{"formula": "Al(C2H5)2I adsorbed on θ-CuAl2(001) with Al termination", "xc": "r2SCAN+rVV10//rev-vdW-DF2", "remark": "the same calculation in rev-vdW-DF2 missed its lab check on binding energies", "harmonic-oscillator adsorption free energy at 10 Pa, 300 °C [eV]": -0.04, "harmonic-oscillator adsorption free energy at 10 Pa, 400 °C [eV]": 0.22}
{"formula": "adsorbed cyclic CH2CH2CH2CH2CH2 on the Ti5Si3(0001) surface exposing both Si and Ti", "xc": "r2SCAN+rVV10//rev-vdW-DF2", "remark": "the same calculation in rev-vdW-DF2 missed its lab check on binding energies; run without spin, with rev-vdW-DF2's change with spin added; the program warned about an electronic state", "harmonic-oscillator adsorption free energy at 10 Pa, 200 °C [eV]": 0.54, "harmonic-oscillator adsorption free energy at 10 Pa, 300 °C [eV]": 0.80, "harmonic-oscillator adsorption free energy at 10 Pa, 400 °C [eV]": 1.07}
{"formula": "CH3CCH on Al/Ru-terminated RuAl(110)", "xc": "rev-vdW-DF2", "remark": "this method missed its lab check on binding energies", "harmonic-oscillator adsorption free energy at 10 Pa, 200 °C [eV]": -1.72, "harmonic-oscillator adsorption free energy at 10 Pa, 300 °C [eV]": -1.45, "harmonic-oscillator adsorption free energy at 10 Pa, 400 °C [eV]": -1.18}
{"formula": "ZnF2 on the (111) surface of platinum", "xc": "rev-vdW-DF2", "remark": "this method missed its lab check on binding energies", "harmonic-oscillator adsorption free energy at 10 Pa, 200 °C [eV]": -0.01, "harmonic-oscillator adsorption free energy at 10 Pa, 300 °C [eV]": 0.21, "harmonic-oscillator adsorption free energy at 10 Pa, 400 °C [eV]": 0.42}
{"formula": "adsorbed cyclic C(CHCH3)CHCHCHCH on the CoSi2(110) surface exposing both Co and Si", "xc": "r2SCAN+rVV10//rev-vdW-DF2", "remark": "the same calculation in rev-vdW-DF2 missed its lab check on binding energies", "harmonic-oscillator adsorption free energy at 10 Pa, 200 °C [eV]": -1.03, "harmonic-oscillator adsorption free energy at 10 Pa, 300 °C [eV]": -0.71, "harmonic-oscillator adsorption free energy at 10 Pa, 400 °C [eV]": -0.38}
{"formula": "HCN adsorbed on Al/Cu-terminated η2-CuAl(001) (axes b < c < a)", "xc": "RPBE//rev-vdW-DF2", "remark": "the same calculation in rev-vdW-DF2 missed its lab check on binding energies", "harmonic-oscillator adsorption free energy at 10 Pa, 200 °C [eV]": 0.31, "harmonic-oscillator adsorption free energy at 10 Pa, 300 °C [eV]": 0.56, "harmonic-oscillator adsorption free energy at 10 Pa, 400 °C [eV]": 0.80}
{"formula": "CH3Br(ads) on the mixed Si–Ti termination of C54-TiSi2(131) (unit cell edges a < b < c)", "xc": "RPBE//rev-vdW-DF2", "remark": "the same calculation in rev-vdW-DF2 missed its lab check on binding energies", "harmonic-oscillator adsorption free energy at 10 Pa, 200 °C [eV]": 0.73, "harmonic-oscillator adsorption free energy at 10 Pa, 300 °C [eV]": 0.95, "harmonic-oscillator adsorption free energy at 10 Pa, 400 °C [eV]": 1.16}
{"formula": "Al(N(CH3)2)2Cp on the Al-terminated Ni2Al3(10-11) slab", "xc": "r2SCAN+rVV10//rev-vdW-DF2", "remark": "the same calculation in rev-vdW-DF2 missed its lab check on binding energies; an adsorbate's ring lies on the surface, and has nearly left its metal", "harmonic-oscillator adsorption free energy at 10 Pa, 200 °C [eV]": -1.75, "harmonic-oscillator adsorption free energy at 10 Pa, 300 °C [eV]": -1.37, "harmonic-oscillator adsorption free energy at 10 Pa, 400 °C [eV]": -1.01}